When CaCu5 (P6/mmm, no. 191) is calculated with DFT-PBE, the cell parameter a is 5.123 Å and the c-axis length is 4.047 Å. Experiment gives it a = 5.09, c = 4.09 Å (CaCu5 type).